Simulation summary

## AuMgCuSiTe$_4$(101) surface (space group #82)
r²SCAN+rVV10 results
surface formation energy: 0.48 J/m²

## Mg2TiO4 (space group P4122)
r2SCAN meta-GGA results
density: 3.57 g/cm^3
signed distance to the hull of all other phases (positive above): 6 meV/atom
cohesive energy per atom: 5.94 eV atom⁻¹
experiment: density = 3.52 g/cm³ (tetragonal)

## AlGeO$_3$ (space group #148)
r2SCAN meta-GGA results
net magnetization: 0.00 μ_B/atom

## ZrSr$_4$N$_4$ (space group #2)
r²SCAN's bands fitted to HSE06's (with spin-orbit coupling) results
HSE06 band gap of the underlying bands, including spin–orbit coupling: 1.76 eV

## InMg$_2$CuS$_4$ (space group #121), temperature: 300, mass of: Mg, mass: 65.4
Boltzmann equation in the hybrid HSE06, with Mg's mass set to 65.4 results
⟨κ$_l$⟩ (300 K, BTE, HSE06, one element assigned a different mass): 8.72 W/(m K)
lattice thermal conductivity along the most conductive direction at 300 K from the Boltzmann transport equation (HSE06, atomic mass of one element changed): 8.82 W/(m K)
HSE06 Boltzmann-transport lattice thermal conductivity κ$_l$ along the poorest-conducting direction at 300 K after mass substitution on one element: 8.53 W/(m K)
κ$_{ph}$ along the most conductive direction divided by κ$_{ph}$ along the least conductive at 300 K (Peierls–Boltzmann equation, HSE06, one element's mass artificially changed): 1.03
mean lattice thermal conductivity κ$_l$ at 300 K from HSE06 Boltzmann transport, with all elements monoisotopic and one assigned a different mass: 8.82 W/(m K)
average phonon linewidth-to-frequency ratio at 300 K from the HSE06 Boltzmann transport equation with the mass of one element altered: 2.81 %

## LiTiF5 (space group C2/c)
r²SCAN+U results
heat of formation: -3.51 eV atom⁻¹

## BaO$_4$(100) surface (space group #15)
r2SCAN meta-GGA results
surface formation energy: 0.25 J/m²

## Ni$_3$Zr$_2$ (space group #43)
r2SCAN meta-GGA results
r2SCAN square-wire resistivity ρ (w = 8 nm, T = 300 K, any SOC correction included): 99.9 μΩ-cm
electron transport relaxation time τ$_{tr}$ at 300 K (Drude model, r2SCAN, incl. any SOC correction): 10.4 fs
electrical resistivity due to phonon scattering at 77 K in the Ziman approximation, using r2SCAN with any correction for spin-orbit interaction: 15.95 μΩ-cm
plasma energy ħω_p calculated with r2SCAN, including any SOC shift: 2.22 eV
temperature coefficient of the phonon-limited resistivity at 300 K: 0.358 % per K
resistivity anisotropy ρ$_{max}$/ρ$_{min}$ (r2SCAN, with any spin-orbit correction): 1.64

## AlLiNa$_2$F$_6$(10$\bar{2}$) surface (space group #14)
r²SCAN+rVV10 results
surface formation energy: 0.71 J/m²

## GaBi$_4$Te$_7$ (space group #164)
r²SCAN+rVV10 results
density: 7.50 g/cm^3
signed distance to the hull of all other phases (positive above): 54 meV/atom
cohesive energy per atom: 2.80 eV atom⁻¹
N(E$_F$): 0.39 per eV per atom

## CaAu6Bi2 (space group P3m1), (10-11) surface
r²SCAN+rVV10 results
surface formation energy: 1.02 J/m²

## Pt$_3$Ce$_3$Sb$_4$ (space group #220)
r2SCAN meta-GGA results
density: 10.43 g/cm^3
signed distance to the hull of all other phases (positive above): -10 meV/atom
cohesive energy per atom: 5.09 eV atom⁻¹

## SnZrMg$_2$ (space group #129)
r2SCAN meta-GGA results
bulk modulus K: 58 GPa

## NiHoO$_3$ perovskite (space group #62)
r2SCAN meta-GGA results
remark: 4f moments left out
max. atomic moment: 0.94 μB
magnetic polarization J: 0.22 T
absolute DOS spin polarization at E$_F$: 100 %
ferromagnetic stabilization energy relative to the lowest competing magnetic order: 38 meV per magnetic atom

## BeLi$_2$I$_4$ (space group #121)
HSE06 hybrid DFT results
calculated smallest direct gap: 5.31 eV
calculated band gap with SOC: 4.95 eV

## Ga$_5$As$_3$Se$_3$ (space group #8)
r²SCAN+rVV10 results
bulk modulus K: 54 GPa

## Pt$_3$CdO$_6$ (space group #65)
r2SCAN meta-GGA results
net magnetization: 0.00 μ_B/atom

## Al$_9$Mn$_3$Ca (space group #12)
r2SCAN meta-GGA results
mean atomic volume: 16.0 Å³ per atom

## double perovskite TiMgSm$_2$O$_6$
r²SCAN+U results
ε$_∞$: 4.55
min. optical phonon freq.: 91 cm-1
highest optical phonon frequency for q → 0 including the nonanalytic term: 703 cm-1
refractive index for light polarised along the slowest principal axis: 2.15
largest principal Born effective charge of Ti: 5.28 e

## Ag$_5$Pd$_3$ (space group #65)
r²SCAN+rVV10 results
density: 11.14 g/cm^3
signed distance to the hull of all other phases (positive above): 5 meV/atom
cohesive energy per atom: 3.72 eV atom⁻¹
N(E$_F$): 0.28 per eV per atom

## Cu2CdGeTe2S2 (space group C2)
r2SCAN meta-GGA results
mean atomic volume: 23.9 Å³ per atom

## SrGa12O19 (space group P63/mmc)
G0W0 with the Bethe-Salpeter equation (from r²SCAN) results
calculated optical energy gap from BSE on top of G0W0: 4.60 eV
lowest direct exciton energy (G0W0+BSE): 4.60 eV
S$_1$ exciton binding energy on the G₀W₀ band structure: 0.225 eV

## Pr$_2$PbSe$_4$(100) surface (space group #122)
r2SCAN meta-GGA results
remark: may be polar
surface formation energy: 0.63 J/m²

## Sr3CaMn2FeO10 (space group I4mm)
r2SCAN meta-GGA results
remark: the magnetic order is undecided
net magnetization: 0.14 μ_B/atom

## CuLaSi (space group #194), wavelength: 633, thickness: 10
PBEsol, from the optical spectrum results
ω$_p$,intra: 2.50 eV

## Al$_2$ZnGeN$_4$ (space group #31), temperature: 300
r2SCAN meta-GGA results
κ$_L$ along c at 300 K (r2SCAN-BTE): 75.56 W/(m K)

## Dy2Fe14Al3 (space group R-3m)
r2SCAN meta-GGA results
remark: 4f moments left out
net magnetization: 1.79 μ_B/atom

## ScMnBi$_2$O$_6$(110) surface (space group #2)
r2SCAN meta-GGA results
ionization energy: 3.69 eV

## TaVC (space group P3m1)
r2SCAN meta-GGA results
heat of formation: -0.58 eV atom⁻¹

## Rh$_2$BaSi$_2$ (space group #14)
r2SCAN meta-GGA results
mean atomic volume: 20.4 Å³ per atom

## NbBa$_2$Li$_3$N$_4$ (space group #15)
r²SCANh results
remark: without LO-TO splitting
highest-frequency Γ mode without LO–TO splitting: 826 cm-1

## In$_6$Si$_2$O$_7$ (space group #147)
r2SCAN meta-GGA results
heat of formation: -1.74 eV atom⁻¹